Compound, System, Theory, Remark, Result
gaseous As2H4, name: diarsane, binary-encounter-Bethe (BEB) theory on G0W0 levels//ωB97X-D3(BJ), not checked against measurements, total electron-impact ionization cross section at 70 eV 10.2 Å²; total electron-impact ionization cross section at 100 eV 9.29 Å²; total electron-impact ionization cross section at 200 eV 6.70 Å²; total electron-impact ionization cross section at 500 eV 3.65 Å²; total electron-impact ionization cross section at 1000 eV 2.14 Å²
indium(III) phosphide, "B atom occupying an In lattice site paired with the H interstitial (B_In–H_i), C3v-symmetric defect, net charge -1", RPBE at r2SCAN's lattice, "the defect has a further local mode, which wasn't calculated", "bond length B-H (at the defect, 64-site cell, one k-point) 1.217 Å"